Calculated properties

At the r²SCAN+rVV10//rev-vdW-DF2 level, the reaction NiCl* + H* → Ni* + HCl* on Ni/Si-terminated NiSi(010) (axes b < a < c) (remark: the same calculation in rev-vdW-DF2 missed its lab check; the surface itself rearranges) shows an activation energy relative to the separately adsorbed reactants of 1.78 eV.
According to r²SCAN-D4//ωB97X-D3(BJ), the vapor-phase protonolysis of Hf(N(CH3)2)4 with CH3OH, yielding Hf(N(CH3)2)3(CH3O) + HN(CH3)2 (remark: the same calculation in ωB97M-V missed its lab check on transition metals' reaction enthalpies) has an enthalpy of reaction at 298 K of -73.2 kJ mol⁻¹.
At the DFT (LDA) level, wurtzite ZnO with Li on 16.7% of the cation sites and Ga on 16.7% of the cation sites (stress-free, one quasi-random Zn32Li8Ga8O48 cell) (remark: not checked against measurements) shows a clamped static relative permittivity perpendicular to the c axis of 9.26 and a c-axis static dielectric constant, strain-clamped of 9.94.
According to binary-encounter-Bethe (BEB) theory on G0W0 levels//ωB97X-D3(BJ), gaseous LaCl2(NMe2) (name: dichloro(dimethylamido)lanthanum) (remark: not checked against measurements) has a total electron-impact ionization cross section at 70 eV of 21.5 Å², a total electron-impact ionization cross section at 100 eV of 20.5 Å², a total electron-impact ionization cross section at 200 eV of 15.9 Å², a total electron-impact ionization cross section at 500 eV of 9.12 Å² and a total electron-impact ionization cross section at 1000 eV of 5.47 Å².
At the RPBE level, the C54 TiSi2 (113) twin boundary with Zn substituting for Ti (1.4 solute atoms per nm², with a the shortest axis and c the longest) (remark: not checked against measurements) shows a segregation energy relative to the equivalent site in bulk TiSi2 (negative if bound), most stable site of -1.53 eV.
At the r²SCAN+rVV10//rev-vdW-DF2 level, HCOOH(ads) → HCOO(ads) + H(ads) on the Rh(100) surface (remark: not checked against measurements) shows a ΔE_rxn (species adsorbed separately) of -0.82 eV.
According to optB88-vdW on rev-vdW-DF2 geometries, an ordered monolayer of the phosphonic acid C11H23O3P (R-PO(OH)2 → RPO3H* + ½ H2, R = undec-10-enyl) on pristine (111) facet of Ir (grafting density 4.49 molecules/nm², 2 per simulation cell) (remark: this kind of calculation missed its lab check; such changes were mostly too negative; noisy by about 0.05 eV) has a work function shift ΔΦ on coating of -2.32 eV.
At the HISS level, an O vacancy near the interface of amorphous SiO2 on β-Ga2O3(-201) (0.4 Å into the amorphous SiO2 from interface 1, total charge +1, reaction: H in the O vacancy → the vacancy + H on a nearby anion) (remark: one path at one site in one model; an end point may not be fully relaxed; the climb out of an intermediate well exceeds this barrier; more than one step, with one saddle converged; the products have a lower arrangement; not checked against measurements) shows a reverse barrier of 0.31 eV.
At the LAK on r²SCAN geometries level, a Ga atom (bonded to 5 O; 2.96 Å from the defect) at interstitial H (charge -1; as a hydroxyl; nearest metals Zn at 2.2 Å, Zn at 2.5 Å, Ga at 2.7 Å, Ga at 2.8 Å and Ga at 3.0 Å) in amorphous Ga-Zn-O with Ga:Zn = 1:1 (remark: such values missed their lab check; a learned potential made the glass; metals trap two of the electrons) shows a C_Q(⁷¹Ga) of -19.7 MHz.
At the RPBE//r²SCAN+rVV10 level, the reaction 1/2 I2(g) → I(surface) on 4H-SiC(11-20) with 7.5 I per nm² adsorbed onto the initially bare surface (in-plane supercell area: 1.07 nm2) (remark: r2SCAN+rVV10 missed its lab check on metals) shows an average ΔE of reaction over the coverage range from zero to the present coverage of -0.51 eV and a mean ΔE_rxn from 3.7 nm⁻² up to this coverage of -0.07 eV.
At the r²SCAN molecular dynamics level, a primary knock-on nitrogen atom in gallium mononitride (GaN) [P63mc] (wurtzite, PKA bonded to 4 Ga, 192-atom supercell at 0 K, recoil direction [0.19 0.81 -1 0.17], 14° from the direction to a bonded neighbor, impact parameter 0.5 Å with the Ga atom 1.9 Å ahead) (remark: not checked against measurements) shows a stored defect energy after relaxation (20.6 eV PKA) of 6.48 eV.
At the HSE06 on r²SCAN geometries level, an O atom (bonded to 1 Ga and 3 Zn; to 1 In, 1 Ga and 2 Zn without the defect; 3.68 Å from the defect) at interstitial H (charge -1; as a hydroxyl; nearest metals Zn at 2.7 Å, Ga at 2.7 Å, Ga at 2.9 Å, In at 2.9 Å and Ga at 3.2 Å) in amorphous multicomponent oxide with In, Ga and Zn cations in a mole ratio of 1:3:2 (remark: such values missed their lab check; a learned potential made the glass; metals trap two of the electrons, and in HSE06 such forms are almost never as stable as charge +1) shows a ¹⁷O quadrupole coupling constant (C_Q) of -4.31 MHz.